Computed values

Formula & Symmetry & Case & Method & Result \\
\hline
lithium thioantimonite (Li₃SbS₃) & R3m, no. 160 & - & r2SCAN+rVV10 & theoretical density 2.90 g/cm³; decomposition energy ΔE_d (compound minus competing phases) 40 meV/atom; cohesive energy E_c 3.48 eV per atom \\
Ca₂SnS₃ & P-3m1, no. 164 & - & HSE06 hybrid DFT & calculated E_g^dir 2.25 eV; calculated band gap in the presence of spin-orbit coupling 2.21 eV; theoretical density 3.42 g/cm³; decomposition energy ΔE_d (compound minus competing phases) 61 meV/atom \\
Li2InGa & F-43m & - & r2SCAN meta-GGA & V/N 17.3 A^3/atom \\
K₂LiNbO₄ & C2/m, no. 12 & - & r2SCAN meta-GGA & net magnetization 0.00 Bohr magnetons per atom \\
NaAgAs₂Te₄ & R-3m, no. 166 & - & r2SCAN, of the electrons alone, at long wavelengths & Δn 2.122; refr. index 5.060 \\
AgGaSiSe₄ & I-4, no. 82 & - & r2SCAN meta-GGA & formation energy -0.53 eV per atom \\
K₃Cu₃P₂ & R-3m, no. 166 & carriers: electrons & PBEsol, with HSE06's band energies & DOS effective mass m*_d of electrons with HSE06 band energies 1.06 m_0 \\
YNiGa₂ & Cmcm, no. 63 & - & r2SCAN meta-GGA & bandwidth of hyperbolic dispersion 0.00 eV; CIELAB chroma C*_ab 15; color coordinate L* 78; redness (a*) -3; CIELAB b* 14; minimum principal-axis plasma energy ħω_p,min 3.47 eV \\
Zr₃Bi & Pm-3n, no. 223 & - & r2SCAN+rVV10 & net magnetization 0.00 Bohr magnetons per atom \\
chromium diphosphide (CrP₂) & C2/m, no. 12 & - & r2SCAN+rVV10 & charge-current spin polarization P_j (majority spin positive) 0.0 %; root-mean-square band velocity at E_F 3.43 10⁵ m/s; lowest intraband plasma frequency over all polarization directions 1.50 eV; ρλ figure of merit 37.0 10⁻¹⁶ Ω m²; (ρλ)_min (best transport axis) 20.5 10⁻¹⁶ Ω m²; resistivity–mean free path product along the least favorable axis 63.6 10⁻¹⁶ Ω m² \\
CsCu₂Se₂ & Pmm2, no. 25 & - & r2SCAN meta-GGA & theoretical density 4.17 g/cm³; decomposition energy ΔE_d (compound minus competing phases) 119 meV/atom; cohesive energy E_c 3.25 eV per atom; electronic density of states at the Fermi level N(E_F) 0.27 per eV per atom \\
lanthanum iodide (LaI₃) & Cmcm, no. 63 & - & a calculation of effective masses (r2SCAN on HSE06+D3's structure, without spin-orbit coupling) & magnitude of the exchange splitting of the valence band edge 0.00 eV \\